{"formula": "orthorhombic La4O4Se3", "sg": "Amm2", "xc": "DFT (r2SCAN)", "optical dielectric constant": 7.12, "lattice contribution to the static dielectric constant": 16.6, "refractive index": 2.67, "birefringence Δn": 1.087, "reflectivity below the band gap": 0.207, "optical polarizability [Å³ per formula unit]": 37.3}